Simulation summary

FeMnCo2Ni8 in P-31m was studied in LDA, where its density of states within about 0.4 eV of the Fermi level equals 1.378 states/eV per atom, its spin polarisation near the Fermi level equals -30.67 % and its largest spin moment on one atom equals 2.636 μB. TiSb (titanium monoantimonide) in P213, no. 198 was studied in PBEsol, where its density of states within about 0.4 eV of the Fermi level equals 0.598 states/eV per atom. ScHfRhZn in F-43m, no. 216 was studied in HISS, where its density of states within about 0.4 eV of the Fermi level equals 0.377 states/eV per atom. Within PBEsol, Al-site Si in Sm3AlC in Pm-3m, no. 221 (1 out of 8) is found to have a density of states within about 0.4 eV of the Fermi level of 4.255 states/eV per atom, a spin polarisation near the Fermi level of 77.11 %, a net spin moment of the cell of 133.9 μB and a largest spin moment on one atom of 5.292 μB. A neutral In-on-Cu antisite in AgCu4In in F-43m (24-atom cell) was studied in HSE06, where its density of states within about 0.4 eV of the Fermi level equals 0.282 states/eV per atom. Within HSE12+SOC, Zr4CoPt in P4/mcc, no. 124 is found to have a density of states within about 0.4 eV of the Fermi level of 0.735 states/eV per atom. Neutral Zn on the La site (12-fold site) in La3ScZn4 in P4/mmm, no. 123 (32-atom supercell) was studied in optB88-vdW, where its density of states within about 0.4 eV of the Fermi level equals 0.946 states/eV per atom. PuZn2 in Fd-3m was studied in HSE06, where its density of states within about 0.4 eV of the Fermi level equals 0.901 states/eV per atom, its spin polarisation near the Fermi level equals 44.63 % and its largest spin moment on one atom equals 5.143 μB.